First-principles data

Compound & System & Theory & Remark & F–N bond length [Å] & Height relative to the topmost heavy atom of the surface before adsorption [Å] \\
\hline
hydroxylated m-ZrO$_2$($\bar{1}$11) slab with 4.5 bridge-bonded OH per nm² of surface & F atom (bonded to N; one of 3 alike) of intact adsorbed NF3, adsorbed at a surface density of 0.75 × 10¹⁴ per cm² & r2SCAN+rVV10 & at best metastable, as a reacted form is lower & 1.38 & 1.6 \\